DFT results

With RPBE, we obtain for a lone Nb ad-atom on Mg(0001) (remark: the same calculation in r2SCAN+rVV10 missed its lab check on metal adatoms) an adsorption energy from the free atom (negative if bound) of -2.418 eV.

With r²SCAN+rVV10, we obtain for a single Pt adatom on bare TaC(100) (remark: this method missed its lab check on metal adatoms) an adsorption energy from the free atom (negative if bound) of -5.071 eV.

With r²SCAN+rVV10, we obtain for a single antimony adatom on a bare InAs(110) surface (remark: not checked against measurements) an adsorption energy from the free atom (negative if bound) of -1.860 eV.

Calculations on a lone Ir ad-atom on Pt(111) with r²SCAN+rVV10 (remark: this method missed its lab check on metal adatoms; the program warned about an electronic state) yield an adsorption energy from the free atom (negative if bound) of -5.038 eV.

Calculations on single Hf adatom, θ-TaN(0001) with full NH coverage in place of the next N with r²SCAN+rVV10 (remark: this method missed its lab check on metal adatoms; it has partly or wholly broken a bond of the surface; the program warned about an electronic state; the slab's magnetism may be an artefact; an idealized termination) yield an adsorption energy from the free atom (negative if bound) of -8.181 eV.

With HSE06+D3(BJ)//r²SCAN+rVV10, we obtain for a single Al adatom on diamond(111) with one H on each top C atom (remark: the same calculation in r2SCAN+rVV10 missed its lab check on metal adatoms) an adsorption energy from the free atom (negative if bound) of -0.398 eV.

With r²SCAN+rVV10, we obtain for a lone Bi ad-atom on Ag(100) (remark: this method missed its lab check on metal adatoms) an adsorption energy from the free atom (negative if bound) of -2.864 eV.

Calculations on an isolated Pb adatom on H-covered Si(111) (H bound 1:1 to the top-layer Si atoms) with HSE06+D3(BJ)//r²SCAN+rVV10 (remark: the same calculation in r2SCAN+rVV10 missed its lab check on metal adatoms; it has partly or wholly broken a bond of the surface) yield an adsorption energy from the free atom (negative if bound) of -1.476 eV.